First-principles data

Formula, Symmetry, System, Functional, Remark, Result
Ta3WTe8, #187, -, mBEEF, -, density of states within about 0.4 eV of the Fermi energy 0.558 states/eV per atom
AlGaZn6, #38, -, DFT (r2SCAN), doubtful: it includes the strain energy of another functional's geometry, formation energy per atom 0.05 eV per atom
V2TaHfO6, #146, lattice fixed to that of TiTaV2O6, BEEF-vdW, -, magnetic moment per atom 0.50 μB/atom
Ga6Cd4O12S, #217, -, hybrid DFT (HSE06), -, E_onset (α = 10 μm⁻¹) 3.832 eV; optical reflectivity at a wavelength of 589 nm 8.406 %; real part of the complex refractive index at 589 nm 1.817; extinction coefficient at 589 nm 0.000; real part of the complex refractive index at 193 nm 2.080; extinction coefficient at 193 nm 0.497
Mg3GaSn4, Pmmm, -, DFT (r2SCAN), -, density of states within about 0.2 eV of the Fermi energy 0.401 states/eV per atom
Ga3CuAgNi3, #25, (100)-plane biaxial strain: -1.5%, PET-MAD-S 1.6 (machine-learned potential), -, V/N 12.8 Å³/atom
In3Sb2As, #119, -, AM05, -, formation energy per atom -0.12 eV per atom
Tl2CuAuI6, I4/mmm, on the lattice of Cs2CuAuI6, CAM-B3LYP, -, computed E_g (direct) 3.848 eV